First-principles data

## ordered Hf0.5Zr0.5O2 (Pc, No. 7), hydrogen in an interstitial position complexed with scandium substituting for hafnium, net spin 0 μB at charge 0 and 1 μB at charge -1
r²SCAN results
remark: one charge is never the lowest (negative U); one charge would lose its carrier to a band; from an extrapolated curve; such barriers missed their lab check, and real ones can be far lower
classical electron capture barrier at charge 0 from the configuration coordinate diagram: 0.27 eV
Marcus activation energy for electron capture by the defect in charge state 0: 0.29 eV